Calculated properties

Within DFT (PBEsol), In3Ga2AlN6 (P3m1) is found to have a unit-cell parameter a of 3.338 Å, a cell length c of 16.45 Å, a D_calc of 6.222 g/cc and an average nearest-neighbor distance ⟨d_NN⟩ of 1.991 Å.

face-centered cubic Ti was studied in DFT (r2SCAN), where its second-order elastic constant C44 equals 66.49 GPa, its ν_VRH equals 0.344, its v_L (polycrystal) equals 6.029 km s⁻¹, its polycrystalline transverse sound velocity equals 2.938 km s⁻¹ and its Debye characteristic temperature from elastic data equals 379.6 K. In the lab, Ti (P63/mmc) shows a Poisson's ratio of 0.32 (298 K) and a longitudinal speed of sound of 5.99 km/s (298 K). In the lab, Ti (hexagonal, P63/mmc) shows a Debye temperature of 426 K (approximate). In the lab, Ti (phase not stated) shows a transverse speed of sound of 3125 m/s (polycrystal, 293 K, isotropic, unbounded solid).

Within r²SCAN+rVV10, Hf4Nb3 (Imm2) is found to have a DOS near E_F (about ±0.2 eV) of 1.225 states/eV per atom.

Within DFT (PBEsol), Li16Ta2As8O (R-3) is found to have a directional harmonic mean hole mass ⟨1/m_h*⟩⁻¹ of 0.946 mₑ.